[DFT (r2SCAN)] α-iron disilicide, Si-site vanadium, on 1 of 16 sublattice sites: DOS within ~0.4 eV of E_F = 0.488 states/eV per atom
[DFT (r2SCAN)] Co1 La8 Rh5 (No. 82), Ag_Rh (site 1 of 2), on 1 of 10 sublattice sites: cell length a = 8.992 angstrom, c-axis lattice parameter = 8.999 angstrom, average bond length at the dopant site (4 nearest neighbors) = 3.019 angstrom, relative change in volume per atom = 1.510 %
[DFT (r2SCAN)] K2OsBr6 (C2/m), (110) surface, 11.7 Å film: largest atomic spin magnetic moment = 1.402 Bohr magnetons
[DFT (LDA)] Ir1 K2 O4(001) surface (No. 12), 17.4-Å-thick slab (remark: doubtful: the smearing may have much effect on the result): magnetization M = 0.1 μ_B/atom
[DFT-PBEsol] Pt1 Si1 Y2(010) surface (No. 38), 5.9-Å-thick slab: specific surface energy = 1.5 J/m2
[DFT-PBEsol] As2 Cu1 Hf6(10-10) surface (No. 189), 12.7-Å-thick slab: work function φ = 3.9 eV
[r²SCAN+SOC] Al3 Hf1 Zr12 (No. 123), neutral V_Zr (site 5 of 5), calculated in a cell of 32 atoms: DOS within ~0.4 eV of E_F = 1.023 states/eV per atom
[DFT (r2SCAN)] Mo3 N5 Ta1 W1 (No. 156), neutral V_N (site 3 of 5), calculated in a cell of 40 atoms: DOS within ~0.4 eV of E_F = 0.467 states/eV per atom